Computed values

* amorphous Ga-Zn oxide (Ga:Zn = 1:5), Zn atom (with a share of the trapped electrons; neighbours O at 1.94 and 2.19 Å; nearest metal Zn at 2.51 Å; 3.98 Å from the defect) at interstitial H (charge -1; as a hydroxyl; nearest metals Zn at 2.3 Å, Zn at 2.5 Å, Zn at 2.8 Å, Zn at 3.0 Å and Zn at 3.4 Å): LAK on r2SCAN geometries (remark: such values missed their lab check; a learned potential made the glass; metals trap two of the electrons, and in HSE06 such forms are almost never as stable as charge +1; includes a lasting rearrangement of the glass) quadrupole coupling C_Q of ⁶⁷Zn 35.8 MHz, field-gradient asymmetry η 0.84
* a-In–Ga–Zn–O with cation ratio In:Ga:Zn = 2:1:3, Zn atom (bonded to 4 O; 3.97 Å from the defect) at an O vacancy holding two H (charge 0; as two H on metals; the missing O was bonded to 3 In and 1 Zn; nearest metals In at 2.0 Å, In at 2.1 Å, Zn at 2.5 Å, In at 2.6 Å and Zn at 3.2 Å): r2SCAN meta-GGA (remark: such values missed their lab check; a learned potential made the glass) quadrupole coupling C_Q of ⁶⁷Zn -26.0 MHz, field-gradient asymmetry η 0.77
* amorphous Ga-Zn oxide (Ga:Zn = 1:2), Zn atom (bonded to 4 O; 3.70 Å from the defect) at an O vacancy holding one H (charge -1; as H on metal; the missing O was bonded to 1 Ga and 2 Zn; nearest metals Zn at 1.5 Å, Ga at 1.6 Å, Zn at 1.9 Å, Ga at 3.2 Å and Zn at 3.2 Å): r2SCAN meta-GGA (remark: such values missed their lab check; a learned potential made the glass; metals trap two of the electrons, and in HSE06 such forms are almost never as stable as charge +1) quadrupole coupling C_Q of ⁶⁷Zn 19.0 MHz, field-gradient asymmetry η 0.43
* a-In–Ga–Zn–O with cation ratio In:Ga:Zn = 1:4:1, Zn atom (neighbours O at 1.88, 1.89, 2.06 and 2.49 Å; nearest metal Ga at 2.92 Å; 2.95 Å from the defect) at interstitial H (charge +1; as a hydroxyl; nearest metals Ga at 2.3 Å, Ga at 2.6 Å, In at 2.7 Å, Zn at 3.0 Å and Ga at 3.2 Å): LAK on r2SCAN geometries (remark: such values missed their lab check; a learned potential made the glass; the sign means little, as η is near 1) quadrupole coupling C_Q of ⁶⁷Zn 44.4 MHz, field-gradient asymmetry η 0.92
* amorphous In-Zn mixed oxide with a molar In-to-Zn ratio of 1:3, Zn atom (bonded to 4 O; 2.91 Å from the defect) at interstitial H (charge -1; as a hydroxyl; nearest metals Zn at 2.3 Å, Zn at 2.5 Å, Zn at 2.7 Å, In at 2.7 Å and In at 2.7 Å): HSE06 on r2SCAN geometries (remark: such values missed their lab check; a learned potential made the glass; it may ionize in a larger cell; metals trap two of the electrons, and in HSE06 such forms are almost never as stable as charge +1) quadrupole coupling C_Q of ⁶⁷Zn 30.6 MHz
* amorphous In-Zn mixed oxide with a molar In-to-Zn ratio of 1:5, Zn atom (bonded to 4 O; 3.59 Å from the defect) (the higher in coupling of 2 such) at an O vacancy (charge +2; the missing O was bonded to 1 In and 3 Zn; nearest metals Zn at 2.4 Å, Zn at 2.5 Å, Zn at 2.7 Å, Zn at 3.1 Å and In at 3.1 Å): LAK on r2SCAN geometries (remark: such values missed their lab check; a learned potential made the glass; includes a lasting rearrangement of the glass) quadrupole coupling C_Q of ⁶⁷Zn 25.0 MHz
* amorphous In-Zn mixed oxide with a molar In-to-Zn ratio of 1:2, Zn atom (bonded to 4 O at 1.93 to 2.09 Å), pristine, quenched model 3: r2SCAN with semicore states (remark: such values missed their lab check; a learned potential made the glass) quadrupole coupling C_Q of ⁶⁷Zn -14.1 MHz
* a-In–Ga–Zn–O with cation ratio In:Ga:Zn = 1:3:6, Zn atom (bonded to 4 O; 3.81 Å from the defect) at interstitial H (charge -1; as a hydroxyl; nearest metals Zn at 2.4 Å, Ga at 2.4 Å, Ga at 2.6 Å, Ga at 2.8 Å and Zn at 3.1 Å): r2SCAN meta-GGA (remark: such values missed their lab check; a learned potential made the glass; metals trap two of the electrons, and in HSE06 such forms are almost never as stable as charge +1) quadrupole coupling C_Q of ⁶⁷Zn 20.6 MHz, field-gradient asymmetry η 0.89
* amorphous In-Zn mixed oxide with a molar In-to-Zn ratio of 1:1, Zn atom (bonded to 6 O; 3.81 Å from the defect) at an O vacancy (charge 0; the missing O was bonded to 1 In and 3 Zn; nearest metals In at 1.9 Å, Zn at 2.0 Å, Zn at 2.3 Å, Zn at 2.4 Å and In at 2.9 Å): HSE06 on r2SCAN geometries (remark: such values missed their lab check; a learned potential made the glass; it may ionize in a larger cell) quadrupole coupling C_Q of ⁶⁷Zn 8.4 MHz
* amorphous Ga-Zn mixed oxide with a molar Ga-to-Zn ratio of 2:1, Zn atom (bonded to 4 O; 3.21 Å from the defect) at interstitial H (charge -1; as a hydroxyl; nearest metals Ga at 2.4 Å, Zn at 2.5 Å, Zn at 3.1 Å, Ga at 3.1 Å and Zn at 3.2 Å): LAK on r2SCAN geometries (remark: such values missed their lab check; a learned potential made the glass; it may ionize in a larger cell; metals trap two of the electrons) quadrupole coupling C_Q of ⁶⁷Zn 21.1 MHz
* amorphous In-Zn mixed oxide with a molar In-to-Zn ratio of 2:1, Zn atom (bonded to 4 O at 1.97 to 2.05 Å), pristine, quenched model 4: r2SCAN with semicore states (remark: such values missed their lab check; a learned potential made the glass; the sign means little, as η is near 1) quadrupole coupling C_Q of ⁶⁷Zn -15.0 MHz